With SevenNet-l3i5+D3(BJ) (machine-learned potential), we obtain for Sn2Pt2S7Se (Cm) (+1.5% uniaxial strain along [100]) a volume of 21 Å³ per atom.

With PET-MAD-S 1.6 (machine-learned potential), we obtain for Si7Sn (Pmm2) (at 2 GPa) a volume of 21 Å³ per atom.